DFT results

Calculations on NH3 adsorbed on amorphous SiO2 with 4.1 OH per nm² (coverage 0.69 per nm², intact) with RPA+rSE@PBEsol//r²SCAN+rVV10 (remark: the same calculation in CCSD(T)-corrected RPA+rSE missed its lab check; one small patch, and a learned potential made the glass; the surface is metastable, as it has a lower form) yield an E_ads (negative for stable adsorption) of -0.85 eV.
Calculations on SiCl3N(CH3)2 on the Co/Si-terminated (100) surface of CoSi with rev-vdW-DF2 (remark: this method missed its lab check; an adsorbed state has a lower form, perhaps behind a barrier) yield an adsorption energy (negative values indicate binding) of -1.02 eV and a formation energy relative to CH4(g), NH3(g), SiH4(g), HCl(g) and H2(g) of -2.10 eV.
Calculations on Co2(CO)8 adsorbed on hydroxylated α-Al2O3(0001), with 15.3 bridging OH per nm² (coverage 0.73 per nm², intact) with HSE06-D3//r²SCAN+rVV10 (remark: not checked against measurements) yield an E_ads (negative for stable adsorption) of -0.71 eV.
With optB88-vdW//rev-vdW-DF2, we obtain for CH3 surface species on a NiSi2(111) slab with silicon termination (remark: the same calculation in rev-vdW-DF2 missed its lab check) an adsorption energy (negative values indicate binding) of -2.69 eV and an energy of formation from CH4(g) and H2(g) of -0.27 eV.
With RPBE//rev-vdW-DF2, we obtain for N2 surface species on an Al3Ta(110) slab with aluminum termination (remark: the same calculation in rev-vdW-DF2 missed its lab check) an adsorption energy (negative values indicate binding) of 0.71 eV and an energy of formation from NH3(g) and H2(g) of 2.32 eV.
With rev-vdW-DF2//r²SCAN+rVV10, we obtain for HCOOH on clean MgO(100) (0.71 intact molecules per nm²) (remark: at best metastable, as a reacted form is lower in r2SCAN+rVV10) an E_ads (negative for stable adsorption) of -0.38 eV.
Calculations on CF2 adsorption on GaN(0001) covered by NH2 on 0.75 and NH3 on 0.25 of the top Ga atoms (0.95 intact molecules per nm²) with r²SCAN+rVV10 (remark: not checked against measurements; the slab has an unscreened polarization field; at best metastable, as a reacted form is lower in r2SCAN+rVV10) yield an E_ads (negative for stable adsorption) of -0.75 eV.
With HSE06-D3//r²SCAN+rVV10, we obtain for N2O adsorbed on the amorphous HfO2 surface carrying 6.7 OH per square nanometre (0.84 intact molecules per nm²) (remark: not checked against measurements; one small patch, and a learned potential made the glass) an E_ads (negative for stable adsorption) of -0.44 eV.
Calculations on HfCp(NMe2)3 adsorbed on bare amorphous InGaZnO4 (0.86 intact molecules per nm²) with RPBE-D3//r²SCAN+rVV10 (remark: not checked against measurements; one small patch, and a learned potential made the glass) yield an E_ads (negative for stable adsorption) of -3.06 eV.
With ωB97M-V//r²SCAN+rVV10, we obtain for SiCl4 adsorbed on bare diamond(100), with symmetric dimers (2×1) (coverage 0.99 per nm², intact) (remark: the same calculation in r2SCAN+rVV10 missed its lab check; at best metastable, as a reacted form is lower in r2SCAN+rVV10) an E_ads (negative for stable adsorption) of -0.54 eV.
Calculations on Si(OEt)4 adsorbed on 4H-SiC(0001), with one OH on each top Si atom (0.56 intact molecules per nm²) with rev-vdW-DF2//r²SCAN+rVV10 (remark: not checked against measurements; an idealized termination) yield an E_ads (negative for stable adsorption) of -0.79 eV.
With r²SCAN+rVV10, we obtain for Cu(111) with adsorbed InCl3 and no other surface species or termination layer (1.14 intact molecules per nm²) (remark: this method missed its lab check; counts from the monomer, though the vapour can be largely dimers; at best metastable, as a reacted form is lower in r2SCAN+rVV10) an E_ads (negative for stable adsorption) of -2.32 eV.